We ran HSE06 on neutral boron in an interstitial position (Bᵢ) in Pd₅In (space group R32) (simulation box of 24 atoms) and found that its DOS near EF (about ±0.4 eV) is 0.364 states/eV per atom.
We ran HSE06 on Pd₂InSb (space group P2₁/c) and found that its DOS near EF (about ±0.4 eV) is 0.242 states/eV per atom.
We ran rVV10 on NbW3S7Se (space group Cm) and found that its DOS near EF (about ±0.4 eV) is 0.308 states/eV per atom.
When Sc6SnSe5 (space group C2/m) is calculated with HSE06, the DOS near EF (about ±0.4 eV) is 0.442 states/eV per atom.
We ran HSEsol on a neutral Sc-on-Au antisite in ScPdAuAg (space group I-4m2) (32-atom cell) and found that its DOS near EF (about ±0.4 eV) is 0.358 states/eV per atom.
We ran PBEsol on titanium incorporated on the niobium sublattice (Ti_Nb) in Nb₂Ge (space group I4/mcm) (site fraction 1/16) and found that its DOS near EF (about ±0.4 eV) is 0.716 states/eV per atom.
When lithium incorporated on the iron sublattice (Li_Fe) in FeGe₂ (space group I4/mcm) (site fraction 1/8) is calculated with PBEsol, the DOS near EF (about ±0.4 eV) is 0.548 states/eV per atom, the degree of spin polarisation around EF is -20.08 %, the net magnetic moment of the simulation cell (spin only) is 6.046 Bohr magnetons and the max. atomic spin moment ms is 1.383 Bohr magnetons.
We ran LDA on a neutral vacancy on the sulfur sublattice (V_S) (next to 1 Ge and 2 Sb) in Ge₂SbS₃ (space group P1̄) (simulation box of 36 atoms) and found that its DOS near EF (about ±0.4 eV) is 0.220 states/eV per atom.